Calculated properties

SrNiGe2 (R-3m) by r²SCAN → bandwidth of hyperbolic dispersion 0.00 eV, interband ε_2 averaged over 800–2500 nm 15
Pt2SbTe3 (P-3m1) by r2SCAN+rVV10 → bandwidth of hyperbolic dispersion 0.00 eV, interband ε_2 averaged over 800–2500 nm 44
BiS2Sc (No. 156) by r2SCAN+rVV10 → bandwidth of hyperbolic dispersion 0.97 eV, interband ε_2 averaged over 800–2500 nm 0.95
ScMnCu4In2 (P4/mmm) by r²SCAN → bandwidth of hyperbolic dispersion 0.00 eV, interband ε_2 averaged over 800–2500 nm 28
Rh5AgZn6 (Immm) by r²SCAN → bandwidth of hyperbolic dispersion 0.00 eV, interband ε_2 averaged over 800–2500 nm 22
Ca2In17 (No. 166) by r²SCAN → bandwidth of hyperbolic dispersion 0.00 eV, interband ε_2 averaged over 800–2500 nm 87
MgHf4Zn (P4/mmm) by r²SCAN → bandwidth of hyperbolic dispersion 0.00 eV, interband ε_2 averaged over 800–2500 nm 31
Ga2SbY (No. 123) by r²SCAN → bandwidth of hyperbolic dispersion 0.00 eV, interband ε_2 averaged over 800–2500 nm 67